formula; symmetry; method; volume [Å³/atom]
tetragonal AgBiOS; P4/nmm; GGA-PBE; 18.3